crystal	symmetry	theory	result
FeIBrF	P42mc	r²SCAN+rVV10	density 4.78 g/cc; cohesive energy per atom 3.36 eV/atom
Tl3TaSe4	P-43m	HSE	calculated smallest direct band-gap energy Eg,dir 3.92 eV
NaSe	P-6m2	r²SCAN	volume 26.0 Å³ per atom
L10 NiPd	-	GGA-PBE	density 10.34 g/cc; energy above the convex hull of competing phases 30 meV per atom; cohesive energy per atom 4.20 eV/atom; D(EF) 1.74 per eV per atom